r2SCAN+SOC predicts that PuIn (P4/mmm) has a DOS within ~0.2 eV of E$_{F}$ of 1.561 states/eV per atom, a max. atomic spin moment m$_{s}$ of 5.411 μ_B and a maximum magnitude of the site-projected orbital moment of 1.655 μ_B.

vdW-DF3-opt1 gives a (111)-oriented Ni$_{6}$BSn$_{2}$ surface (Fm-3m) (17.4 Å thick layer) a DOS within ~0.2 eV of E$_{F}$ of 0.675 states/eV per atom.